Si(111) surface with 2/3 ML of H and 1/3 ML of Br at a strain of +0.5% | HSE06 | E_vac − E_CBM: 4.43 eV